Calculated properties

[PBEsol] niobium carbide NbC in No. 194, using the NbN cell parameters: average nearest-neighbor distance ⟨dNN⟩ = 2.219 angstrom, mean bond length between the C site and its 6 nearest neighbours = 2.219 angstrom
[PBEsol] TaV3Si3Ge in No. 25, using the TaTi3Si3Ge cell parameters: average nearest-neighbor distance ⟨dNN⟩ = 2.554 angstrom, mean bond length between the V site and its 12 nearest neighbours = 2.774 angstrom
[r2SCAN] ordered Y3Sc0.5In0.5N4 in No. 12, +4.5% [100] uniaxial strain, lateral dimensions fixed: average nearest-neighbor distance ⟨dNN⟩ = 2.422 angstrom, shortest bond length from Y to its first coordination sphere = 2.406 angstrom, first-shell Y bond distance (max.) = 2.494 angstrom
[PBE] YScPb in I4/mmm, on the lattice of YScGe: average nearest-neighbor distance ⟨dNN⟩ = 2.974 angstrom, mean bond length between the Pb site and its 9 nearest neighbours = 3.016 angstrom
[PBEsol] Ge2Bi2Te5 in No. 8, +2% biaxial (010) strain at constant perpendicular cell length: average nearest-neighbor distance ⟨dNN⟩ = 2.872 angstrom, shortest bond length from Te to its first coordination sphere = 2.738 angstrom, first-shell Te bond distance (max.) = 3.370 angstrom
[PBEsol] magnesium tin oxide MgSnO2 in No. 123, using the MgCoO2 cell parameters: average nearest-neighbor distance ⟨dNN⟩ = 1.957 angstrom, mean bond length between the Sn site and its 4 nearest neighbours = 1.837 angstrom
[PBEsol] intermetallic CoPd in No. 166, +1.5% biaxial (10-10) strain at constant perpendicular cell length: average nearest-neighbor distance ⟨dNN⟩ = 2.633 angstrom, shortest bond length from Co to its first coordination sphere = 2.633 angstrom, first-shell Co bond distance (max.) = 2.687 angstrom
[PBE] delta-WN in No. 187, +3.6% [1-100] uniaxial strain, lateral dimensions fixed: average nearest-neighbor distance ⟨dNN⟩ = 2.218 angstrom, shortest bond length from N to its first coordination sphere = 2.218 angstrom, first-shell N bond distance (max.) = 2.249 angstrom
[LDA] bismuth telluride Bi2Te in No. 164, using the Sb2Te cell parameters: average nearest-neighbor distance ⟨dNN⟩ = 3.017 angstrom, average first-shell bond length around the Bi site = 3.033 angstrom
[PBE] intermetallic NiCu2Al in No. 65, +3% biaxial (010) strain at constant perpendicular cell length: average nearest-neighbor distance ⟨dNN⟩ = 2.617 angstrom, shortest bond length from Al to its first coordination sphere = 2.617 angstrom, first-shell Al bond distance (max.) = 2.797 angstrom
[PBE+D3(BJ)] Cu2WS2Se2 in No. 42, +1.6% [010] uniaxial strain, lateral dimensions fixed: average nearest-neighbor distance ⟨dNN⟩ = 2.299 angstrom, shortest bond length from Se to its first coordination sphere = 2.374 angstrom, first-shell Se bond distance (max.) = 2.446 angstrom
[PBE] intermetallic NiAl in No. 187, using the AgAl cell parameters: average nearest-neighbor distance ⟨dNN⟩ = 2.807 angstrom, mean bond length between the Ni site and its 12 nearest neighbours = 2.884 angstrom
[PBEsol] yttrium scandium nitride YSc2N3 in No. 164, +1% biaxial (0001) strain at constant perpendicular cell length: average nearest-neighbor distance ⟨dNN⟩ = 2.303 angstrom, shortest bond length from Y to its first coordination sphere = 2.379 angstrom, first-shell Y bond distance (max.) = 2.380 angstrom
[PBEsol] intermetallic HfNi5 in No. 216, +3% [110]/[001] shear strain: average nearest-neighbor distance ⟨dNN⟩ = 2.427 angstrom, shortest bond length from Hf to its first coordination sphere = 2.704 angstrom, first-shell Hf bond distance (max.) = 2.886 angstrom
[PBEsol] lithium vanadium niobium oxide Li2VNbO6 in No. 146, using the Li2TaNbO6 cell parameters: average nearest-neighbor distance ⟨dNN⟩ = 1.856 angstrom, mean bond length between the V site and its 6 nearest neighbours = 1.933 angstrom
[PBEsol] chromium rhenium oxide CrRe2O9 in No. 123, using the WRe2O9 cell parameters (remark: doubtful): average nearest-neighbor distance ⟨dNN⟩ = 1.871 angstrom, mean bond length between the Cr site and its 6 nearest neighbours = 1.897 angstrom